Calculated properties

With DFT-r2SCAN, we obtain for Zr<sub>3</sub>TiC<sub>2</sub> (space group R3m) a shear modulus of 69 GPa and a Young's modulus of 174 GPa.

Calculations on Hg<sub>8</sub>Cd<sub>3</sub>OsTe<sub>8</sub>S<sub>4</sub> (space group Cm) with r2SCAN+rVV10 yield a shear modulus of 11 GPa and a Young's modulus of 30 GPa.

Calculations on YB (space group R-3m) with r2SCAN+D4 yield a shear modulus of 31 GPa and a Young's modulus of 82 GPa.

Calculations on Nb<sub>2</sub>BS (space group P6<sub>3</sub>/mmc) with r2SCAN+D4 yield a shear modulus of 127 GPa and a Young's modulus of 314 GPa.

With DFT-r2SCAN, we obtain for PdSb2O6 (space group P-31m) a shear modulus of 65 GPa and a Young's modulus of 169 GPa.

With DFT-r2SCAN, we obtain for Sc<sub>6</sub>Ru<sub>5</sub>In (space group Immm) a shear modulus of 62 GPa and a Young's modulus of 161 GPa.

Calculations on Hg<sub>3</sub>Cd<sub>8</sub>TcTe<sub>12</sub> (space group P1) with r2SCAN+rVV10 yield a shear modulus of 13 GPa and a Young's modulus of 34 GPa.

Calculations on Bi<sub>3</sub>TaO<sub>7</sub> (space group P-1) with DFT-r2SCAN yield a shear modulus of 49 GPa and a Young's modulus of 124 GPa.